Computed values

| Compound | Symmetry | System | Functional | Calculated band gap [eV] |
|---|---|---|---|---|
| Lu₂CS | P6₃/mmc | - | DFT (r2SCAN) | 0.10 |
| Al₂CaSe₄ | I4̄ | start: r²SCAN | GW (G0W0@r²SCAN) | 4.71 |
| GaHgAgSe₃ | C222₁ | - | hybrid DFT (HSE06) | 1.53 |
| Co₂KCsO₅ | R3̄m | - | DFT (r2SCAN) | 1.23 |